Calculated properties

Crystal & Case & Functional & Remark & Result \\
\hline
CH3CHCH(a) → CH3CCH(a) + H(a) on the Ru(10-15) facet & - & rev-vdW-DF2 & - & C-H distance in the transition state (breaking bond) 1.54 Å; magnitude of the transition state's imaginary frequency (rigid slab) 777 cm-1; net Bader charge on the adsorbate in the transition state -0.66 e; zero-point correction to the forward barrier -0.09 eV \\
amorphous InGaZnO4 & O atom (bonded to 2 Ga and 1 Zn; 3.04 Å from the defect) at interstitial H (charge -1; as H on metal; nearest metals Zn at 1.8 Å, In at 2.0 Å, Ga at 2.8 Å, Ga at 3.1 Å and In at 3.2 Å) & HSE06 on r²SCAN geometries & such values missed their lab check; a learned potential made the glass; usually not the lowest form at this charge & quadrupole coupling C_Q of ¹⁷O 6.01 MHz \\
α-cristobalite SiO2(101) with a single-silanol density of 4.9 nm⁻² & band of the rock of CH3 bonded to N (the 3rd highest in wavenumber of 4 such; one mode per cell) at the reacting site after the step O-H* + SiMe2(NMe2)2 → O-SiMe2(NMe2)* + HNMe2, 1.6 nm² per periodic cell & DFT-PBEsol & not checked against measurements; the product may have lower forms; rough, from few k-points & infrared intensity (per cell, summed over both in-plane directions) 10 km/mol \\
clean Si(100)-p(2×2) with buckled dimers & surface Si atom (bonded to 4 Si, and to Zr of the adsorbate; 1.5 Å below the adsorbate-free surface's top heavy atom) beside reacted ZrCl4 (split into Cl2Zr (on Si) and 2 × Cl (on Si)), adsorption density 0.85 nm⁻² & PBEsol ΔSCF on r²SCAN+rVV10 geometries & its lab check passed, but had no case like this; other products may be lower & core-level Si 2p3/2 binding energy (from the vacuum level of the adsorbate-free surface, calibrated to one measured line) 104.37 eV; core-level Si 2p3/2 binding-energy shift (relative to the substrate's own line) 0.03 eV \\
a-HfO2 (6.7 OH/nm²) & H2O adsorbed on a full inhibitor layer of bis(dimethylamino)dimethylsilane (bound by SiMe2(NMe2)2 + H* → SiC4H12N* + C2H7N; 1.7 per nm²), surface cell area 1.19 nm², p = 10 Pa & transition-state theory on HSE06-D3(BJ)//r²SCAN+rVV10 & r2SCAN+rVV10 missed its lab check on layers' densities and losses; one patch of a glass that a learned potential made & log10 of the equilibrium fractional coverage by the intact molecule, ignoring reactions (250 °C) -6.1 \\
an O vacancy near the interface of amorphous SiO2 on amorphous InGaZnO4 & 0.3 Å into the amorphous SiO2 from interface 1, at a site bonded to 1 In + 1 Si + 1 Zn & DFT-r2SCAN & one site in one model; one charge is only metastable; a nearby site is lower; a lower state of another sort isn't counted; not converged with the cell's size; the same calculation in HSE06 missed its lab check & transition level above valence band of amorphous InGaZnO4 (+2/+1) 1.89 eV; transition level above valence band of amorphous InGaZnO4 (+2/0) 1.68 eV \\
bixbyite In2O3 & silicon incorporated on the indium sublattice adjacent to the oxygen self-interstitial, charge +2, spin 1/2, on the In site with 6 O at a mean 2.19 Å, about C1 symmetry, nucleus: O with 1 O at 1.32 Å and 3 In at 2.21 to 2.49 Å, 1.32 Å from the atom with the most spin & DFT-HSE06 & - & net p spin on the atom (in its PAW sphere) 0.281 electrons \\
orthorhombic Pbca (antipolar) Hf0.5Zr0.5O2 doped with Mo at a 12.5% cation-site fraction, charge balanced by cation vacancies at a 6.25% cation-site fraction & stress-free, Zr14Hf12Mo4O64 SQS supercell, one configuration & r²SCAN+rVV10 & not checked against measurements & energy relative to the polar Pca21 phase 0.8 meV per formula unit \\